Within r2SCAN meta-GGA, the La-Y-Ni-Ga compound LaYNi4Ga2 (P-6m2) is found to have a unit-cell parameter a of 4.136 Å and a c of 9.338 Å.
Within DFT (PBEsol), Zn_Pd (site 4 of 4) in Zr-Mn-Pd compound ZrMn2Pd9 (P4/mmm) (1/18 substitution) is found to have a unit-cell parameter a of 3.882 Å, a c of 11.75 Å, an average distance from the impurity site to the 12 nearest atoms of 2.766 Å and a volumetric strain based on volume per atom of -0.063 %.
Pt substituting for Ni in MoNi2 (P6/mmm) (1 in 24) was studied in DFT (PBEsol), where its unit-cell parameter a equals 4.069 Å, its c equals 2.512 Å, its average distance from the impurity site to the 11 nearest atoms equals 2.600 Å and its volumetric strain based on volume per atom equals 1.252 %.
the Mn-Fe-Ga compound MnFe2Ga (Fm-3m) was studied in DFT (PBEsol) (remark: not the ground state), where its unit-cell parameter a equals 5.612 Å, its ρ_calc equals 8.880 g/cm³, its average nearest-neighbour interatomic distance equals 2.430 Å and its shortest interatomic distance equals 2.430 Å.